First-principles data

Task: estimate the r2SCAN meta-GGA result for YNi6Ga4 [#187].
Answer: volumetric mass density 8.03 g/cm3, decomposition energy ΔEd (compound minus competing phases) 42 meV/atom, cohesive energy 4.37 eV per atom and total DOS at the Fermi energy 0.62 per eV per atom

Task: estimate the r²SCAN+rVV10 result for BaZrN2 [#129].
Answer: volumetric mass density 5.88 g/cm3, decomposition energy ΔEd (compound minus competing phases) -135 meV/atom and cohesive energy 6.03 eV per atom

Task: estimate the r2SCAN meta-GGA result for Zr2TaC2Sb2 [#166].
Answer: volumetric mass density 7.95 g/cm3, decomposition energy ΔEd (compound minus competing phases) 86 meV/atom, cohesive energy 6.34 eV per atom and total DOS at the Fermi energy 0.42 per eV per atom

Q: What does r2SCAN meta-GGA give for La4Ta11VO36 [#1]?
A: The volumetric mass density is 8.40 g/cm3, the decomposition energy ΔEd (compound minus competing phases) is 19 meV/atom and the cohesive energy is 7.31 eV per atom.

Task: estimate the r²SCAN+rVV10 result for CaSc4In2S8 [#12].
Answer: volumetric mass density 3.41 g/cm3, decomposition energy ΔEd (compound minus competing phases) 24 meV/atom and cohesive energy 5.15 eV per atom

Task: estimate the r2SCAN meta-GGA result for Hf3Au2N2 [#156].
Answer: volumetric mass density 15.01 g/cm3, cohesive energy 6.18 eV per atom and total DOS at the Fermi energy 0.34 per eV per atom

Q: What does r2SCAN meta-GGA give for Ni16TlGe15 [Pm]?
A: The volumetric mass density is 8.54 g/cm3, the decomposition energy ΔEd (compound minus competing phases) is 34 meV/atom, the cohesive energy is 4.43 eV per atom and the total DOS at the Fermi energy is 0.28 per eV per atom.

Q: What does r2SCAN meta-GGA give for Ni2MnSi [#225]?
A: The volumetric mass density is 7.33 g/cm3, the cohesive energy is 4.74 eV per atom and the total DOS at the Fermi energy is 0.50 per eV per atom.

Task: estimate the r2SCAN meta-GGA result for Zn4O3S [#121].
Answer: volumetric mass density 5.27 g/cm3, decomposition energy ΔEd (compound minus competing phases) 67 meV/atom and cohesive energy 3.55 eV per atom

Q: What does r2SCAN meta-GGA give for LiZn2AlTe4 [#121]?
A: The volumetric mass density is 4.80 g/cm3, the decomposition energy ΔEd (compound minus competing phases) is 8 meV/atom and the cohesive energy is 2.85 eV per atom.

Task: estimate the r2SCAN meta-GGA result for Ta2WC2 [Immm].
Answer: volumetric mass density 15.35 g/cm3, decomposition energy ΔEd (compound minus competing phases) 107 meV/atom, cohesive energy 8.27 eV per atom and total DOS at the Fermi energy 0.29 per eV per atom

Q: What does r2SCAN meta-GGA give for Sc6Zr14CdB38Bi [#156]?
A: The volumetric mass density is 5.77 g/cm3, the decomposition energy ΔEd (compound minus competing phases) is 29 meV/atom, the cohesive energy is 6.69 eV per atom and the total DOS at the Fermi energy is 0.19 per eV per atom.